O vacancy with added S near the amorphous Al2O3/amorphous In3GaZn2O8 interface, 0.4 Å into the a-Al2O3 from interface 1 by DFT-r2SCAN (remark: one site in one model; not checked against measurements) => E_b(S) at constant q = 0 (vs. free S atom, E_b > 0 means bound) 5.47 eV
clean Mo(110), MoO2Cl2 adsorbed on a full inhibitor layer of 1-hexyne (bound by BuCCH → C6H9* + ½ H2; 5.9 per nm²), 1.54 nm² supercell, gas pressure 10 Pa by transition-state theory on rev-vdW-DF2//r2SCAN+rVV10 (remark: not checked against measurements; with estimated vibrations) => base-10 logarithm of the equilibrium fractional coverage of the intact adsorbate at 400 °C, without reactions -10.5
monoclinic HfO2, vacancy on the O sublattice, 4-fold coordinated O site, charge state 0, defect density 1e20 cm^-3, isotropic average by HSE06 (partly with r2SCAN force constants) + T-matrix and Boltzmann transport (remark: the same calculation in r2SCAN missed its lab check; the host's anharmonic force constants fit less well than usual; a lower structure may have been missed; this charge state may not be the stable one) => LTC at 300 K with a 20 nm boundary MFP 5.17 W m⁻¹ K⁻¹, LTC at 300 K with a 100 nm boundary MFP 7.98 W m⁻¹ K⁻¹, LTC at 300 K with a 1000 nm boundary MFP 11.0 W m⁻¹ K⁻¹
amorphous InGaZnO4 quenched at 270 K/ps, O atom (bonded to 1 In, 1 Ga and 2 Zn; 3.79 Å from the defect) at an O vacancy holding two H (charge 0; as two H on metals; the missing O was bonded to 2 In and 2 Zn; nearest metals Zn at 1.8 Å, Zn at 2.0 Å, In at 2.2 Å, Ga at 3.4 Å and Ga at 3.5 Å) by HSE06 on r2SCAN geometries (remark: such values missed their lab check; a learned potential made the glass; includes a lasting rearrangement of the glass) => C_Q (e²qQ/h) of ¹⁷O 1.13 MHz
originally adsorbate-free Si(100) with buckled dimer rows in p(2×2) order, with 16.9 F nm⁻² added by adsorption, cell area 1.18 nm² by r2SCAN+rVV10 (remark: a rebuilt layer, which a real surface needn't reach) => average Bader charge, before surface modification, on surface Si atoms that receive 2 added F -0.01 e, Q_Bader (mean, after modification) of surface Si bonded to 2 added F 1.54 e, mean d(Si–Si) of intact back bonds, pre-modification, surface Si receiving 2 added F 2.358 Å, post-modification average Si–Si back-bond distance (unbroken bonds) at surface Si sites with 2 added F 2.327 Å
gas-phase dissociation Zn(Me-amd)2 → Zn(Me-amd) + Me-amd, Me-amd: N,N'-dimethylacetamidinato by B2GP-PLYP-D3(BJ)//ωB97X-D3(BJ) (remark: not checked against measurements) => 0 K bond dissociation energy 3.82 eV
zincblende SiGe in F-43m, interstitial hydrogen complexed with interstitial hydrogen (H_i–H_i), an ordered alloy, charge 0, atom: Si with 4 Ge at 2.39 to 2.43 Å, 2.2 Å from the defect by PBEsol ΔSCF on r2SCAN geometries (remark: such values missed their lab check; one k-point can split like atoms by about 0.3 eV; the frozen core may make Si's shifts 10 to 20% too large) => change in silicon 2p binding energy from its perfect-crystal value 0.03 eV
amorphous SiO2 with 4.1 OH/nm², trichloro(cyclopentadienyl)hafnium adsorbed on a full inhibitor layer of (dimethylamino)trimethylsilane (bound by SiMe3(NMe2) + H* → SiC3H9* + C2H7N; 2.8 per nm²), supercell area of 1.45 nm² by HSE06-D3(BJ)//r2SCAN+rVV10 (remark: not checked against measurements; one patch of a glass that a learned potential made; the slab has a lower form) => molecular ΔE_ads (negative for binding) -0.66 eV